Within r2SCAN meta-GGA, a ZrTaC2(010) slab [Pmmn] (6.8 Å film) is found to have a mean distance to the nearest neighbour of 2.209 Å, a distance between the film's outermost nuclei of 4.681 Å and a shortest distance between two atoms of 2.090 Å.

a Sr6Zn5Al(100) slab [Cmmm] (8.1 Å film) was studied in r2SCAN meta-GGA, where its mean distance to the nearest neighbour equals 3.281 Å, its distance between the film's outermost nuclei equals 5.553 Å and its shortest distance between two atoms equals 3.185 Å.

a Sb4Se3Te3(010) slab [Immm] (9.1 Å film) was studied in r2SCAN meta-GGA, where its mean distance to the nearest neighbour equals 2.858 Å, its distance between the film's outermost nuclei equals 6.156 Å and its shortest distance between two atoms equals 2.750 Å.

Within DFT (PBEsol), the (001) surface of ZrCoGe [P4/nmm] (19.2 Å film) is found to have a mean distance to the nearest neighbour of 2.509 Å, a distance between the film's outermost nuclei of 16.54 Å and a shortest distance between two atoms of 2.395 Å.

a V4AgGaC2(11-20) slab [P-6m2] (7.2 Å film) was studied in r2SCAN meta-GGA, where its mean distance to the nearest neighbour equals 2.135 Å, its distance between the film's outermost nuclei equals 6.013 Å and its shortest distance between two atoms equals 1.868 Å.

A sheet of FeCoPBr [Pmm2] (3 layers) was studied in rev-vdW-DF2, where its mean distance to the nearest neighbour equals 2.208 Å, its height between the outermost atoms equals 13.08 Å and its mean spacing of the layers equals 5.204 Å.

a fluorite-type AuIn2(311) slab (5.9 Å film) was studied in r2SCAN meta-GGA, where its mean distance to the nearest neighbour equals 2.755 Å, its distance between the film's outermost nuclei equals 4.761 Å and its shortest distance between two atoms equals 2.682 Å.

Within r2SCAN meta-GGA, a CaPtGa2(001) slab [Cmcm] (13.8 Å film) is found to have a mean distance to the nearest neighbour of 2.626 Å, a distance between the film's outermost nuclei of 13.08 Å and a shortest distance between two atoms of 2.515 Å.

Within HSE06 hybrid DFT, a (010) slab of ZrO2 (zirconium oxide) [C2/m] (7.4 Å film) is found to have a mean distance to the nearest neighbour of 1.986 Å, a distance between the film's outermost nuclei of 6.045 Å and a shortest distance between two atoms of 1.934 Å.

A (100) film of RuRh3 (about 8 Å thick, with Co for the outermost Ru) was studied in DFT (PBEsol), where its mean distance to the nearest neighbour equals 2.561 Å, its height between the outermost atoms equals 5.608 Å and its distance from a replaced site to the nearest atom of the rest of the film equals 2.541 Å.

A (110) slab of YB6 (yttrium hexaboride) [Pm-3m] (5.8 Å film) was studied in r2SCAN meta-GGA, where its mean distance to the nearest neighbour equals 1.854 Å, its distance between the film's outermost nuclei equals 4.622 Å and its shortest distance between two atoms equals 1.629 Å.

Within DFT (PBEsol), a (010)-oriented film of HgGa2Se2 (about 9 Å thick ({11-20} on the underlying hexagonal axes), with S for the outermost Se) is found to have a mean distance to the nearest neighbour of 2.476 Å, a height between the outermost atoms of 7.588 Å and a distance from a replaced site to the nearest atom of the rest of the film of 2.171 Å.